Calculated properties

| Formula | Space group | System | Functional | Remark | S (600 K, doping 1e+18 cm⁻³) [uV/K] | S (600 K, doping 1e+19 cm⁻³) [uV/K] | S (600 K, doping 1e+20 cm⁻³) [uV/K] | S (600 K, doping 1e+21 cm⁻³) [uV/K] |
|---|---|---|---|---|---|---|---|---|
| NaTbO₂ | I4₁/amd, tetragonal | valence-band holes | r2SCAN with spin–orbit coupling | - | 800 | 601 | 403 | 206 |
| Rb2LaNb2O7Cl | P4/mmm | electrons | r2SCAN with spin–orbit coupling | - | -569 | -372 | -178 | -32 |
| BaTi₄(PO₄)₆ | R-3, rhombohedral | electrons in the conduction band | r2SCAN with spin–orbit coupling | The electrons are so heavy that they may hop rather than move in bands, which the calculation assumes | -842 | -643 | -445 | -248 |
| Bi₂(SeO₃)₂(SeO₄) | C2/c, monoclinic | valence-band holes | HSE06 with spin–orbit coupling | - | 749 | 551 | 353 | 160 |